| Crystal | System | Theory | Remark | Result |
|---|---|---|---|---|
| the reaction MoO2Br2(g) + 2 NH3(g) → Mo(s) + N2(g) + 2 HBr(g) + 2 H2O(g) | - | RPBE//rev-vdW-DF2 | this method missed its lab check, putting depositions too far uphill | electronic reaction energy ΔE_r 2.49 eV; reaction free energy ΔG(T = 200 °C, p_i = 1 bar for each gas) 0.97 eV; reaction free energy ΔG(T = 300 °C, p_i = 1 bar for each gas) 0.71 eV; reaction free energy ΔG(T = 400 °C, p_i = 1 bar for each gas) 0.45 eV |
| amorphous Si3N4 with 4.3 NH2/nm² and 4.3 NH/nm² vs amorphous SiO2 with 4.1 OH/nm² | initial uptake of MoCl5 after the inhibitor acetic acid (100 Pa; a full layer wherever it stays), partial pressure of the precursor: 10 Pa | transition-state theory on HSE06-D3(BJ)//r2SCAN+rVV10 (no better than guessing on published processes) | r2SCAN+rVV10 missed its lab check on sticking probabilities; first steps on ideal surfaces, not a film's selectivity; one patch of a glass that a learned potential made; the limits are for a further step that takes 1 s or no time; the slab has a lower form; this approach missed its lab check on selectivity; uptake on Si3N4 is rough | lower bound on log10 of the Si3N4:SiO2 uptake-rate ratio at 250 °C 10.3; upper bound of the log10 uptake-rate ratio of Si3N4 to SiO2 at 250 °C 18.0 |
| lutetium-doped Hf0.5Zr0.5O2 in the polar Pca2_1 phase, Lu on 6.25% of cation sites with compensating V_O on 1.56% of O sites | (111) film, -2% biaxial strain, one Hf15Zr15Lu2O63 SQS | r2SCAN+rVV10 | - | effective coordination number around O 3.4; average bond length l_av of O 2.125 Å |
| surface of dried amorphous SiO2, with exposed Si atoms under strain and 1.4 free OH per square nanometre | surface Si atom (bonded to 3 O, and to Cl of the adsorbate; 0.9 Å below the adsorbate-free surface's top heavy atom) beside reacted TaCl5 (inserted into a surface Si-O bond), at a coverage of 0.69/nm² | PBEsol ΔSCF on r2SCAN+rVV10 geometries | its lab check passed, but had no case like this; one small patch, and a learned potential made the glass; the surface is metastable, as it has a lower form; other products may be lower | E_B(Si 2p3/2) (adsorbate-free surface E_vac = 0, calibrated to one experimental line) 109.00 eV; ΔE_B(Si 2p3/2) relative to the substrate line 0.43 eV |